Simulation summary

Crystal & System & Functional & Remark & Result \\
\hline
gaseous PtMe2(PMe3)⁻ & doublet, anion of: dimethyl(trimethylphosphine)platinum & ωB97X-D3(BJ) & - & maximum Hirshfeld spin population on a single CH3 ligand 0.20; sum of Hirshfeld atomic spin populations over the PMe3 ligand 0.15 \\
gaseous SbMe2(NiPr2)⁻ & doublet, anion of: (diisopropylamido)dimethylantimony & ωB97X-D3(BJ) & the ion is at best metastable & maximum Hirshfeld spin population on a single CH3 ligand 0.13; spin population on the N(iPr)2 ligand (Hirshfeld) 0.26 \\